{"formula": "Ni₂CeP₂", "sg": "I4/mmm", "case": "(100)-oriented surface, 5.8 Å slab", "xc": "r²SCAN", "remark": "doubtful: the cells may be in different spin or electronic states, so their differences needn't come from the stated change", "workfunction [eV]": 3.7}
{"formula": "BiMnS₂Br", "sg": "C2/m", "case": "neutral antisite Bi on the S sublattice (Bi_S) (3-fold site), supercell size: 30 atoms, reference: pure elements", "xc": "r²SCAN", "remark": "not the ground state", "formation enthalpy [eV]": 2.4}
{"formula": "HfZr4Zn3", "sg": "P4/mmm", "case": "Nb substituting for Zr (next to 4 Hf, 4 Zn and 4 Zr), 1 in 16", "xc": "GGA-PBEsol", "remark": "doubtful: it relaxed to a cell whose proportions differ from the given one's by over 8%", "D(E) averaged from about 0.4 eV below to about 0.4 eV above E_F [states/eV per atom]": 0.829}
{"formula": "MoSeTe", "sg": "Pnnm", "case": "free-standing 2D crystal, 2-layer stack", "xc": "rVV10", "electron affinity χ [eV]": 4.0}
{"formula": "Zr3Pd2Al", "sg": "P4/mmm", "case": "(110) surface, 8.5 Å film", "xc": "optB88-vdW", "workfunction [eV]": 3.6}
{"formula": "InK₄Br₂Cl₃", "sg": "C2/m", "xc": "GGA-PBEsol", "directionally averaged hole effective mass (harmonic mean) [m_e]": 0.953, "alloy formation enthalpy from the I4/m parent compounds K₄InBr₅ and K₄InCl₅ [meV/atom]": 5.705}
{"formula": "Cu₃SbSe₄", "sg": "Pmn2₁", "case": "Bi replacing Se (Bi_Se) (site 1 of 3), 1 out of 16", "xc": "r2SCAN+SOC", "remark": "doubtful: it includes the strain energy of another functional's geometry", "substitution energy E_sub [eV]": 1.1}
{"formula": "BiZn₂Y₅", "sg": "I4/mcm", "case": "Zr replacing Y (Zr_Y) (14-fold site), 1 out of 20", "xc": "HSE", "remark": "doubtful: it includes the strain energy of another functional's geometry", "substitution energy E_sub [eV]": 0.9}
{"formula": "Al₂Cu₂Co", "sg": "I4mm", "case": "(110)-oriented surface, 6.3 Å slab", "xc": "HSE", "total magnetic moment per atom [μB per atom]": 0.4}
{"formula": "FeNbGe", "sg": "Pnma", "case": "(010)-oriented surface, 9.5 Å slab", "xc": "HSE12s", "workfunction [eV]": 4.3}
{"formula": "MgZn2-type Na₂K", "case": "neutral native Na interstitial (Naᵢ), potassium-rich, 36 atoms/cell", "xc": "HSE", "remark": "doubtful: it includes the strain energy of another functional's geometry", "formation enthalpy [eV]": 0.6}
{"formula": "Ti3IrCo2", "sg": "P-3m1", "case": "(10-10) surface, 7.3 Å film", "xc": "vdW-DF-cx", "D(E) averaged from about 0.2 eV below to about 0.2 eV above E_F [states/eV per atom]": 0.787}